Calculated properties

We ran r2SCAN meta-GGA on the (001) surface of HoIr2Si2 [I4/mmm] (ending in Ho over Si and, on the other side, ending in Si over 2 Ir) and found that its mean surface energy is 1.72 J/m² and its mean tensile surface stress averaged over directions is 0.1 N/m.
When the (001) surface plane of Co2MgSi [P4/mmm] (Mg-terminated, with Co beneath and, on the other side, Co-terminated, with Si beneath) is calculated with r2SCAN meta-GGA, the mean surface energy is 1.79 J/m² and the mean tensile surface stress averaged over directions is 1.7 N/m.
When the (110) surface plane of ordered In1.5Ga0.5O3 [Ia-3] (InO2-terminated, with O beneath and, on the other side, InO2-terminated, with Ga2O2 beneath) is calculated with r2SCAN meta-GGA, the mean surface energy is 1.26 J/m², the filled surface states above valence top is 0.38 eV and the mean tensile surface stress averaged over directions is 2.0 N/m.
We ran r2SCAN meta-GGA on the (101) surface plane of ordered Hf0.875Zr0.125O2 [I-4m2] (terminated by 2 O, with 2 O and Hf3Zr beneath and, on the other side, terminated by 2 O, with 2 O and 4 Hf beneath) and found that its mean surface energy is 1.34 J/m², its filled surface states above valence top is 0.55 eV, its empty surface states below conduction bottom is 0.10 eV and its mean tensile surface stress averaged over directions is 5.0 N/m.